{"formula": "the reaction Ru(cymene)* + O* → Ru(cyclo[C(C(CH3)2)CHCHC(CH3)CHCH])* + OH* on Ru(0001)", "case": "cymene: p-cymene", "xc": "harmonic transition-state theory on optB88-vdW//rev-vdW-DF2", "remark": "the same calculation in rev-vdW-DF2 missed its lab check on barriers; an adsorbate's ring lies on the surface, and has nearly left its metal; the barrier may be too low, as DFT didn't follow the whole path", "log10 of the reverse rate coefficient in s⁻¹ per surface site at 300 °C, for unit coverages of the reacting species": 5.3}
{"formula": "RhAl", "sg": "Pm-3m", "case": "dissolved Os, rich limits set by the pure elements or spontaneous vacancies, ignoring other compounds", "xc": "RPBE on r2SCAN geometries", "remark": "the same calculation in r2SCAN missed its lab check", "activation energy for Rh-vacancy-mediated diffusion at equilibrium under Rh-rich conditions, referenced to the most stable site [eV]": 5.88, "Q (V_Rh mechanism, equilibrium, Al-rich, from the most stable site) [eV]": 4.29}
{"formula": "amorphous In-Zn oxide (In:Zn = 1:1)", "case": "O atom (neighbours Zn at 1.93 Å (which has 3 O), In at 2.19 Å (6 O), In at 2.20 Å (6 O), In at 2.32 Å (5 O); 2.56 Å from the defect) at an O vacancy (charge +2; the missing O was bonded to 2 In and 2 Zn; nearest metals Zn at 2.4 Å, In at 2.5 Å, Zn at 2.7 Å, In at 2.8 Å and Zn at 2.9 Å), 1 eV broadening, energy scale calibrated to ZnO's measured peak", "xc": "r2SCAN with half a core hole", "remark": "such values missed their lab check; a learned potential made the glass", "rising-edge energy at 0.25 Mb in the O K-edge absorption spectrum [eV]": 531.19, "absorption-weighted mean photon energy ⟨E⟩ at the O K edge from 528 to 548 eV [eV]": 538.51, "energy position of peak 1 of 3 in the O K-edge X-ray absorption near-edge structure [eV]": 533.0, "O K-edge NEXAFS peak energy (2nd peak out of 3) [eV]": 536.5, "E_peak (O K-edge absorption, peak 3 of 3) [eV]": 539.4}
{"formula": "bare α-quartz SiO2(0001), closed by siloxane bridges", "case": "reaction Sn(NMe2)4 → Sn(NMe2)3* + NMe2* (dissociative adsorption), 1.44 nm² supercell", "xc": "ωB97M-V//r2SCAN+rVV10", "remark": "r2SCAN+rVV10 missed its lab check on barriers; may be largely strain", "barrier height referenced to the adsorbed state [eV]": 3.30, "ΔETS with reactants at infinite separation as reference [eV]": 2.54, "overall barrier height, largest energy difference between any state and a later, higher one [eV]": 3.30}
{"formula": "Ti3SiC2", "sg": "P63/mmc", "case": "Fe on Ti's site, the lowest of the inequivalent sites", "xc": "r²SCAN", "remark": "not checked against measurements", "dissolution energy of Fe with elemental bulk Fe and Ti as reference states [eV]": 2.67}
{"formula": "HCOOH(ads) → CHOH(ads) + O(ads) on Mo(321) at a Br precoverage of 6.3 nm⁻²", "case": "supercell area of 1.11 nm²", "xc": "optB88-vdW//rev-vdW-DF2", "remark": "not checked against measurements", "ΔE of reaction with adsorbates at infinite separation [eV]": -1.24}
{"formula": "interstitial-type O defect near the interface of a monoclinic HfO₂(001) layer on non-crystalline SiO₂", "case": "located 5.2 Å inside the amorphous SiO₂ layer from interface 2, coordinated by 1 O + 2 Si at charge +1 and by 2 Si at charge -2", "xc": "TASK", "remark": "one site in one model; a metastable level in HSE06; the same calculation in HSE06 missed its lab check", "Fermi level above the monoclinic HfO₂ VBM at which charge states 0 and -1 have equal formation energy [eV]": 1.82}
{"formula": "amorphous indium gallium zinc oxide with an atomic ratio of In:Ga:Zn = 2:1:2", "case": "O atom (of those within 4 Å) whose 1s level changes most at an O vacancy (charge +2)", "xc": "LAK on r2SCAN geometries", "remark": "such values missed their lab check; a learned potential made the glass; some sites include a lasting rearrangement of the glass", "absolute value of C_Q(¹⁷O), averaged over 31 sites [MHz]": 3.40, "¹⁷O NMR quadrupolar coupling magnitude abs(C_Q), lowest of 31 sites [MHz]": 1.27, "maximum magnitude of the ¹⁷O quadrupolar coupling constant C_Q over 31 sites [MHz]": 5.72, "¹⁷O NQCC (C_Q) magnitude scatter (1σ, N = 31 sites) [MHz]": 1.33, "mean abs(C_Q) of ¹⁷O bonded to 2 In and 1 Ga (3 sites) [MHz]": 3.51, "size of the quadrupole coupling C_Q of ¹⁷O, mean over the 5 sites where it's bonded to 2 In, 1 Ga and 1 Zn [MHz]": 2.63}